{"formula": "Hf2RuAl3", "sg": "P6_3/mmc", "xc": "HSE06 hybrid DFT", "volume per atom [A^3/atom]": 16.7}
{"formula": "Ga2TeSe4", "sg": "I4/m", "case": "+1% uniaxial deformation along [001]", "xc": "r2SCAN meta-GGA", "volume per atom [A^3/atom]": 27.0}
{"formula": "CO2 phase III", "case": "at a pressure of 4 GPa", "xc": "rVV10", "directionally averaged hole effective mass (harmonic mean) [m0]": 2.160}
{"formula": "Mg3Cd3Se5Te", "sg": "P3m1", "xc": "DFT (PBEsol)", "conduction-band effective mass [m0]": 0.11}